First-principles data

Task: estimate the DFT (LDA) result for the (110) facet of cadmium polonide (CdPo) (F$\bar{4}$3m) (t$_{film}$ = 11.8 Å) (remark: doubtful: it includes the strain energy of another functional's geometry).
Answer: E$_{surf}$ 0.29 J/m^2

Q: What does PET-MAD-S 1.6 (machine-learned potential) give for the (010) facet of TaRu$_6$Ga$_5$ (Cmmm) (t$_{film}$ = 12.8 Å)?
A: The E$_{surf}$ is 1.93 J/m^2.

Q: What does PET-OMat-S (machine-learned potential) give for the (001) facet of Au$_5$Sn$_4$ (I4/m) (t$_{film}$ = 8.1 Å)?
A: The E$_{surf}$ is 0.48 J/m^2.

Q: What does DFT-r2SCAN give for the (100) facet of HgZn$_2$Te$_3$ (I$\bar{4}$m2) (t$_{film}$ = 6.6 Å)?
A: The E$_{surf}$ is 0.28 J/m^2.

Q: What does DFT-HSE06 give for the (101) facet of Ti$_3$Sb (I4/mcm) (t$_{film}$ = 7.0 Å) (remark: doubtful: it includes the strain energy of another functional's geometry)?
A: The E$_{surf}$ is 1.64 J/m^2.

Task: estimate the r2SCAN+D3(BJ) result for the (11-20) surface of Hf2TiNbN4 (R3m) (6.2 Å film) (remark: doubtful: it includes the strain energy of another functional's geometry).
Answer: E$_{surf}$ 3.06 J/m^2

Task: estimate the DFT-HSE06 result for the (100) facet of CaIrFeGe$_2$ (I$\bar{4}$m2) (t$_{film}$ = 4.1 Å) (remark: doubtful: it includes the strain energy of another functional's geometry).
Answer: E$_{surf}$ 1.02 J/m^2

Task: estimate the DFT-r2SCAN result for the (100) facet of FrLiHgSe$_2$ (I$\bar{4}$m2) (t$_{film}$ = 6.6 Å).
Answer: E$_{surf}$ 0.40 J/m^2

Q: What does DFT-HSE06 give for the (11-20) surface of LaZnSi (P63/mmc) (4.2 Å film) (remark: doubtful: it includes the strain energy of another functional's geometry)?
A: The E$_{surf}$ is 1.25 J/m^2.

Task: estimate the PET-MAD-S 1.6 (machine-learned potential) result for the (010) facet of CdZn$_4$Se$_4$Te (Imm2) (t$_{film}$ = 4.1 Å).
Answer: E$_{surf}$ 0.33 J/m^2

Q: What does optB88-vdW give for the (110) surface of Ru2Al3 (I4/mmm) (6.5 Å film) (remark: doubtful: it includes the strain energy of another functional's geometry)?
A: The E$_{surf}$ is 2.08 J/m^2.

Q: What does DFT-r2SCAN give for the (010) facet of monocalcium aluminate (CaAl$_2$O$_4$) (P2$_1$/m) (t$_{film}$ = 3.8 Å)?
A: The E$_{surf}$ is 1.05 J/m^2.

Q: What does DFT-r2SCAN give for the (101) facet of AgCuGa$_4$ (P4/mmm) (t$_{film}$ = 3.4 Å)?
A: The E$_{surf}$ is 0.70 J/m^2.

Q: What does HSEsol give for the (110) facet of Ta$_2$AuAl (P4mm) (t$_{film}$ = 4.0 Å) (remark: doubtful: it includes the strain energy of another functional's geometry)?
A: The E$_{surf}$ is 2.18 J/m^2.

Task: estimate the BEEF-vdW result for the (11$\bar{2}$0) facet of V$_2$RhC (R3m) (t$_{film}$ = 8.5 Å) (remark: doubtful: it includes the strain energy of another functional's geometry).
Answer: E$_{surf}$ 2.83 J/m^2

Task: estimate the DFT-HSE06 result for the (110) facet of Fr$_2$Se (Fm$\bar{3}$m) (t$_{film}$ = 14.9 Å).
Answer: E$_{surf}$ 0.17 J/m^2

Task: estimate the vdW-DF3-opt1 result for the (101) surface of CaGe3 (I4/mmm) (12.6 Å film) (remark: doubtful: it includes the strain energy of another functional's geometry).
Answer: E$_{surf}$ 0.79 J/m^2

Task: estimate the DFT-PBEsol result for the (001) surface of CsI2Br (Pnma) (4.8 Å film).
Answer: E$_{surf}$ 0.10 J/m^2

Q: What does DFT-PBEsol give for the (010) facet of Ga$_2$S$_2$Te (Cc) (t$_{film}$ = 6.9 Å)?
A: The E$_{surf}$ is 0.51 J/m^2.

Task: estimate the DFT-r2SCAN result for the (110) surface of MnRu2Sn (Fm-3m) (8.7 Å film) (remark: not the ground state).
Answer: E$_{surf}$ 1.92 J/m^2

Q: What does DFT-PBEsol give for the (100) facet of potassium aurate (KAuO$_2$) (Cmcm) (t$_{film}$ = 6.5 Å)?
A: The E$_{surf}$ is 0.22 J/m^2.

Q: What does DFT-PBEsol give for the (101) facet of VMo$_4$GeSi$_2$ (I4/mcm) (t$_{film}$ = 6.5 Å)?
A: The E$_{surf}$ is 2.41 J/m^2.

Q: What does DFT-r2SCAN give for the (010) surface of IrAsTe (Pca21) (18.5 Å film)?
A: The E$_{surf}$ is 0.91 J/m^2.

Task: estimate the DFT-HSE06 result for the (110) facet of IrNiGe$_2$ (Pmc2$_1$) (t$_{film}$ = 9.1 Å) (remark: doubtful: it includes the strain energy of another functional's geometry).
Answer: E$_{surf}$ 1.53 J/m^2